Calculated properties

- LiGe2N3 (Cmc21): r2SCAN, without spin-orbit coupling, averaged at 300 K, over all directions ⟨m_h*⟩ 2.28 m₀
- Sc2(CN2)3 (No. 167): r2SCAN, averaged at 300 K, over all directions ⟨m_h*⟩ 2.47 m₀
- SnWO4 (No. 52): r2SCAN+rVV10, averaged at 300 K ⟨m_h*⟩ 2.40 m₀
- CuAl3As2Se2 (No. 115): r2SCAN+rVV10, without spin-orbit coupling, averaged at 300 K, over all directions ⟨m_h*⟩ 1.02 m₀
- andalusite-type Al2GeO5: r2SCAN, averaged at 300 K, over all directions ⟨m_h*⟩ 3.22 m₀
- ZnSiF6 (R-3): r2SCAN+rVV10, averaged at 300 K ⟨m_h*⟩ 4.49 m₀
- Cd3BeSe4 (No. 121): r2SCAN+rVV10, without spin-orbit coupling, averaged at 300 K, over all directions ⟨m_h*⟩ 0.71 m₀
- MgZnS2 (P-4m2): r2SCAN, averaged at 300 K, over all directions ⟨m_h*⟩ 1.13 m₀